formula; symmetry; case; method; remark; result
zincblende CdS; -; Fe_Cd defect; DFT-r2SCAN; -; "unpaired-spin count for q = +1 5; unpaired-spin count for q = 0 4; local magnetic moment on the Fe atom in charge state +1, within its PAW sphere 3.76 Bohr magnetons; local magnetic moment on the Fe atom in charge state 0, within its PAW sphere 3.46 Bohr magnetons"
amorphous SiO₂ with 4.1 OH per 100 Å² of surface; -; "MoOF4 adsorbed on a full inhibitor layer of (dimethylamino)trimethylsilane (bound by SiMe3(NMe2) + H* → SiC3H9* + C2H7N; 2.8 per nm²), less one molecule per cell,, surface cell area 1.45 nm²"; r2SCAN+rVV10; "one patch of a glass that a learned potential made; the slab has a lower form"; "shortest distance from the molecule's Mo to the surface's O 2.41 Å; z(Mo, precursor) − z(top heavy atom, undisturbed layer) -0.1 Å; net Bader charge of the adsorbed molecule -0.08 e"
Cu adatom on freestanding pristine 1H-MoS₂ monolayer, biaxially stretched by 6%; -; -; RPBE on r2SCAN+rVV10 geometries; the same calculation in r2SCAN+rVV10 missed its lab check; "−ΔE_ads at the most stable site, relative to the free atom 1.37 eV; ETS − E_free atom for penetration through the sheet 1.01 eV"
InGaZnO₄; No. 10; N_O-Si_Ga pair, Ga and Zn ordered in rows, charge +1, C1 symmetry, local vibrational mode: the highest of 4, mainly a stretch of O-Si; HSE06 at r2SCAN's lattice; its lab check passed, but had no case like this; harmonic frequency ω 897 cm-1
AuBe5; F-43m; r2SCAN structure; DFT-PBEsol; -; average Fermi velocity 8.62 ×10⁵ m/s
gaseous YCp3; -; name: tris(cyclopentadienyl)yttrium; ωB97M-V//ωB97X-D3(BJ); "not checked against measurements; more diffuse functions might bind the anion more"; "electron affinity (adiabatic) 0.25 eV; anion vertical electron detachment energy (VEDE) 0.18 eV"
F on O's site in amorphous In-Zn oxide (In:Zn = 1:3); -; at an O site originally bonded to Zn at 1.92 Å, Zn at 1.96 Å, Zn at 1.99 Å, Zn at 2.02 Å; DD-PBE0; "a learned potential made the glass; not checked against measurements; one site in one model; includes a lasting rearrangement of the glass"; "ΔE for filling V_O with ½F₂ (q = 0 → +1, EF = E_CBM, negative if favorable) -4.56 eV; ΔE for filling V_O with ½F₂ (q = +2 → +1, EF = E_CBM, negative if favorable) -4.45 eV"
GaP; -; Au_Ga defect, total magnetic moment 2 μB for q = 0 and 1 μB for q = -1; DD-r2SCAN; "the spin is unsure; such values missed their lab check"; "PL FWHM (0 K, electron capture, initial charge 0) 0.12 eV; full width at half maximum of the emission band at 0 K for hole capture at charge -1 0.12 eV"